First-principles data

formula  system  functional  remark  result
AlP (F-43m) with Cd on 3.12% of the Al sites (7.6×10²⁰ cm⁻³)  periodic array of neutral dopants, at the undoped r2SCAN lattice, no spin-orbit coupling  r2SCAN  the same calculation in HSE06 missed its lab check; the mass is rough, as the band is strongly mixed  optical effective mass of the holes 0.683 m_e; unscreened plasma energy 1.24 eV
gaseous AlMe(NCO)  name: (isocyanato)(methyl)aluminium  binary-encounter-Bethe (BEB) theory on G0W0 levels//ωB97X-D3(BJ)  not checked against measurements  total electron-impact ionization cross section at 10 eV 0.291 Å²; total electron-impact ionization cross section at 12 eV 0.698 Å²; total electron-impact ionization cross section at 15 eV 1.84 Å²; total electron-impact ionization cross section at 20 eV 4.27 Å²; total electron-impact ionization cross section at 30 eV 7.70 Å²; total electron-impact ionization cross section at 50 eV 10.5 Å²
zinc blende ZnO with Li on 4.17% of the cation sites and B on 4.17% of the cation sites  stress-free, one quasi-random Zn44Li2B2O48 cell  PBEsol  not checked against measurements  energy relative to the wurtzite phase 16.1 meV per formula unit
C on N's site in a stack of monoclinic HfO2(010) between TiN(001) electrodes with 7.5 more O per nm²  in the electrode's outer plane at interface 1, at a site bonded to 5 Ti, 9.4×10¹³ per cm²  PBEsol  one site in one model  Bader charge of the C atom -1.54 e